Computed values

With r²SCAN, we obtain for Sn_Ta in Zn3Ta2O8 [C2/c, #15] (1 in 4) a lattice constant a of 8.882 Å, a lattice constant b of 8.435 Å, a lattice constant c of 9.557 Å, a mean distance from the doped site to its 6 nearest neighbours of 2.057 Å and a change in volume per atom of 0.541 %.
With rev-vdW-DF2, we obtain for Ca_Y in YScB4 [P6/mmm, #191] (1 in 9) (remark: doubtful: it includes the strain energy of another functional's geometry) a substitution energy of 1.34 eV.
Calculations on Ti2Co2NiSi4 [P-3m1, #164] with PBEsol yield an elastic constant C33 of 295.3 GPa, an elastic constant C44 of 92.92 GPa and a Poisson's ratio (Hill average) of 0.311.
With MACE-MPA-0 (machine-learned potential), we obtain for Al_Pt⁰ in Pt2CuAl6 [Immm, #71] (36-atom cell, from the pure elements) a formation energy of 2.97 eV.
Calculations on Al_Si (next to 6 Si) in ordered Ge0.125Si0.875 [R-3m, #166] (1 in 28) with MN12-SX yield a density of states within about 0.4 eV of the Fermi level of 0.411 states/eV per atom.
With r2SCAN+rVV10, we obtain for a sheet of SnGeS3 [P21/c] (2 layers) an ionization energy of 5.69 eV.
With r²SCAN, we obtain for CuAlSeTe [Cc, #9] a lattice constant a of 8.227 Å, a lattice constant b of 8.224 Å and a lattice constant c of 7.035 Å.
With WC, we obtain for Li2MgTiO4 [I-4m2, #119] (remark: doubtful) a hole mass (harmonic mean over directions) of 1.473 m_e.
With TASK, we obtain for Cl_O (site 5 of 7) in SrV2P4O14 [P-1, #2] (1 in 28) a net spin moment of the cell of 9 μB and a largest spin moment on one atom of 2.437 μB.
Calculations on V_Nb⁰ (site 2 of 3) in TiNbO4 [Cm, #8] (36-atom cell) with PBEsol yield a density of states within about 0.4 eV of the Fermi level of 0.333 states/eV per atom.
Calculations on Y3MnAl3Si2 (10-10) [P-62m, #189] (17.7 Å film) with r²SCAN (remark: not the ground state) yield a magnetic moment of 0.30 μB per atom.
Calculations on CoPt2Pd (11-20) [R-3m, #166] (8.1 Å film) with WC yield a magnetic moment of 0.75 μB per atom.
Calculations on Ag2SiAs2 (110) [I-42d, #122] (9.6 Å film) with HSE06 yield a theoretical band gap of 1.57 eV.
Calculations on La3NiIn5 [P31m] with PBEsol yield a density of states within about 0.4 eV of the Fermi level of 0.604 states/eV per atom.
With HSE06, we obtain for Ru_Au in purple gold (AuAl2) (1 in 8) a substitution energy of 0.07 eV.
Calculations on Ga_Al (next to 9 Al and 3 Cr) in CrAl5 [C2/c, #15] (1 in 30) with PBEsol yield a density of states within about 0.4 eV of the Fermi level of 0.370 states/eV per atom.
With HSE06, we obtain for BeHg3Te4 (100) [I-42m, #121] (12.6 Å film) (remark: doubtful: the cells may differ in a second way, such as a distortion that only some of them made, so their differences needn't come from the stated change) a theoretical smallest direct gap of 1.711 eV.
With HSE06, we obtain for Ti_Fe in Fr2NaFeCl6 [Fm-3m, #225] (1 in 4) (remark: doubtful) a theoretical widest gap near the Fermi level of 2.144 eV, a theoretical gap between filled and empty levels of 0.470 eV, a net spin moment of the cell of 14 μB and a largest spin moment on one atom of 4.121 μB.
Calculations on the (001) surface of Ti3Nb2 [I4/mmm] (14.5 Å film) with PBEsol yield a density of states within about 0.2 eV of the Fermi level of 1.677 states/eV per atom.
Calculations on SrAl2Te4 [I422, #97] with HSE06 yield a theoretical band gap of 2.19 eV.
Calculations on Ga_Al in G-phase MnAl12 (1 in 24) with HSE06 yield a substitution energy of 0.07 eV.
With PBEsol, we obtain for Rh3Co4 [R3m, #160] a lowest optical phonon at the zone centre (negative if imaginary) of 63.74 cm⁻¹.
Calculations on Be substituting for Zn in wurtzite ZnS [P63mc] (1 in 18) with HSE06 yield a theoretical widest gap near the Fermi level of 3.473 eV and a theoretical gap between filled and empty levels of 3.473 eV. Experimentally, undoped ZnS (2H, P63mc) has a band gap of 3.91 eV (2 K, gap at Gamma).
Calculations on Ga_Au (next to 5 Au, 1 Cu and 5 In) in Au6CuIn3 [R-3, #148] (1 in 24) with PBEsol yield a density of states within about 0.4 eV of the Fermi level of 0.309 states/eV per atom.
Calculations on a neutral As vacancy (site 4 of 4) in In7N2PAs4 [Imm2] (28-atom cell, from the pure elements) with r2SCAN+rVV10 (remark: doubtful: it includes the strain energy of another functional's geometry) yield a formation energy of 2.20 eV.
Calculations on Ag2Cu7 (11-20) [R-3, #148] (6.8 Å film) with r²SCAN yield a density of states within about 0.2 eV of the Fermi level of 0.349 states/eV per atom.
Calculations on V_Si⁰ in RuPd5GeSi2 [Amm2, #38] (36-atom cell, from the pure elements) with r²SCAN yield a formation energy of 2.52 eV.
With PBEsol, we obtain for v_Ge⁰ in TaVGe [P4/nmm, #129] (24-atom cell) a density of states within about 0.4 eV of the Fermi level of 0.621 states/eV per atom.
With HSE06, we obtain for V_Al⁰ (next to 8 Ru) in Ru2RhAl3 [P4/mmm, #123] (24-atom cell) a density of states within about 0.4 eV of the Fermi level of 0.540 states/eV per atom.
With N12, we obtain for Y_Ba in cubic barium disilicide (1 in 8) a substitution energy of -0.09 eV.
Calculations on Sn substituting for Si in ScHf2Si2 [P4/mbm] (1 in 12) with r²SCAN yield a density of states within about 0.4 eV of the Fermi level of 0.744 states/eV per atom.
With PBEsol, we obtain for Ca6Sn2O [Fm-3m] a formation energy of -1.15 eV per atom.